At the DFT (r2SCAN) level, ScAlO3 perovskite shows a net spin moment of 0.00 μB per atom.
According to r2SCAN+rVV10, Ba4P2O [Cmce] has a net spin moment of 0.00 μB per atom.